DFT results

Compound; Case; Method; Remark; Result
Si(100)-(2×1), with one Cl on each dimer atom; etch step (*Si)2(*SiCl)Si• + COF2(g) → (*Si)2(*SiCl)SiF + COF(g) (the dangling bond taking F from COF2), 1.18 nm² cell; r2SCAN+rVV10; -; "out-of-plane dipole change per cell at the transition state (relative to the surface before reaction, positive outwards) 0.06 e Å; Hirshfeld charge on the reacting Si atom at the transition state 0.09 e; Hirshfeld charge on the reacting C atom at the transition state 0.30 e; Hirshfeld charge on the reacting F atom at the transition state -0.12 e"
bare ruthenium(0001); full inhibitor layer of hexamethyldisilazane (bound by SiMe3(NHSiMe3) → Si2C6H18N* + ½ H2), 1.9 molecules per nm² in a 1.57 nm² surface cell; optB88-vdW//r2SCAN+rVV10; r2SCAN+rVV10 missed its lab check on layers' densities and losses; "layer-averaged reaction energy per molecule -1.08 eV; reaction energy for reinstating the most weakly bound molecule in the layer -1.17 eV"